First-principles data

Within RPA@r²SCAN, BeO (beryllium monoxide) in Fm-3m is found to have a ΔE relative to the ZB phase of 490.3 meV/atom.
AlP (aluminum monophosphide) in P42/mnm was studied in LDA, where its ΔE relative to the ZB phase equals 75.12 meV/atom.